Simulation summary

Crystal	Space group	System	Theory	Surface energy per unit area [J m-2]
AlV3O9	C2/c	(001) surface	r²SCAN+rVV10	0.71
Zr2Co12P7	P-6	(21-31) surface	r²SCAN	2.06
Y2MgGa2	P4/mbm	(310) surface	GGA-PBEsol	1.30
defect chalcopyrite CdIn2Te4	I-4	(110) surface	r²SCAN+rVV10	0.50
wurtzite magnesium selenide	#186	(10-10) face	r²SCAN	0.50
FeSi3	#11	(010) face, no spin	r²SCAN	1.61
Y3Sc2Al3O12	Ia-3d	(110) surface	r²SCAN	2.45
PrFeGe3	#107	(213) face	r²SCAN	1.09
Rh2In5	#194	(10-10) face	r²SCAN+rVV10	1.01
antiperovskite Ti3TlN	-	(110) face	r²SCAN	1.85
BiSbTe3	#166	(10-14) face	r²SCAN+rVV10	0.47
silver chromate (Ag2CrO4)	#62	(101) face, no spin	r²SCAN+rVV10	0.70
bismuth tungstate (Bi2WO6)	#12	(001) face	r²SCAN	0.59
Pd5In3	#55	(010) face	r²SCAN	1.29
Mg4ZnS5	R3m	(11-20) surface	r²SCAN	0.63
Nb8Fe	#69	(113) face	r²SCAN+rVV10	2.77
Y4CN	C2/m	(31-1) surface	r²SCAN	0.99
Ce3Sn5	#63	(001) face	r²SCAN	0.72
Y6CdTl5	#65	(132) face	r²SCAN	0.87
CaAuP	#194	(11-24) face	GGA-PBEsol	0.83
sillimanite (Al2SiO5)	#62	(010) face	r²SCAN+rVV10	0.95
Ba8Bi4O3	#5	(010) face	r²SCAN+rVV10	0.54
Fe8Co	#139	(332) face	r²SCAN	2.68
antimony phosphide (SbP)	#160	(0001) face	r²SCAN+D4	0.35